Computed values

| Crystal | Symmetry | Functional | Result | measured |
|---|---|---|---|---|
| K2S2O7 | C2, monoclinic | DFT (PBE) | mass per unit volume 2.16 g/cm^3; formation energy ΔEcp relative to the most competing phases 30 meV atom⁻¹; cohesive energy 4.33 eV per atom | K2S2O7 (C2/c): density = 2.512 g/cm³ (298 K) |
| BaSc2S4 | R-3m, rhombohedral | DFT (PBE) | atomic volume 26.1 Å3/atom | - |
| ZnCo4O8 | F-43m | DFT (r2SCAN) | site magnetic moment (max.) 0.33 μ_B; saturation magnetization 0.18 T; magnitude of the spin polarisation of the Fermi-level density of states 100 %; FM stabilisation energy against the most favourable competing order 13 meV per magnetic atom | - |
| Ag2BaGeSe4 | I222, orthorhombic | hybrid DFT (HSE06) | calculated Eg (direct) 1.18 eV; mass per unit volume 5.63 g/cm^3 | band gap = 1.57 eV (orthorhombic), density = 5.687 g/cm³ (orthorhombic, X-ray density) |
| CsRbS | F-43m, cubic | DFT (PBE) | mass per unit volume 3.20 g/cm^3; formation energy ΔEcp relative to the most competing phases 10 meV atom⁻¹; cohesive energy 2.53 eV per atom | - |
| UPt3B2 | P6/mmm, hexagonal | DFT (PBE) | atomic volume 14.4 Å3/atom | - |
| Mg2MnAs2 | P-3m1, trigonal | DFT (r2SCAN) | magnetization M 0.00 Bohr magnetons per atom | - |
| Na2ZrO3 | C2/m, monoclinic | DFT (r2SCAN) | mass per unit volume 4.13 g/cm^3; formation energy ΔEcp relative to the most competing phases -162 meV atom⁻¹; cohesive energy 5.54 eV per atom | Na2ZrO3 (hexagonal): density = 4 g/cm³ |